According to r2SCAN+rVV10, Mo₆SrSe₅S in Pm, No. 6 has a magnetic moment of 0.00 μB/atom.
At the r2SCAN level, ReSc₂ in Pm, No. 6 shows a volume of 21.1 Å³/atom.
According to r2SCAN+rVV10, Ga₃In₅Tl₃AuCs₈ in R3̄, No. 148 has a shear modulus of 8 GPa and a Young's modulus of 21 GPa.
At the r2SCAN level, ZnCu₂CaO₄ in P4₂/mmc, No. 131 shows a shear modulus of 60 GPa and a Young's modulus of 161 GPa.
At the r2SCAN+rVV10 level, MoScSbO₆ in C2/c, No. 15 shows a magnetic moment of 0.00 μB/atom.
At the r2SCAN level, Pd₃Ca₅N₅ in P4/mmm, No. 123 shows a magnetic moment of 0.00 μB/atom.
According to r2SCAN, Ag2HfIrO5 in Pmn21 has a volume of 12.9 Å³/atom.
According to r2SCAN, ZnRhTa₂ in R3̄m, No. 166 (nonmagnetic calculation) has a formation energy of -0.15 eV/atom.